Computed values

formula; case; method; remark; optical relative permittivity parallel to a; electronic dielectric constant ε∞ along b; ε∞ (E ∥ c)
perovskite SrTiO3; (110) film clamped to the lattice of CaRuO3, space group Imm2, pseudocubic axes a ≤ b; PBEsol on r2SCAN+rVV10 geometries; this method missed its lab check; 6.32; 6.32; 6.32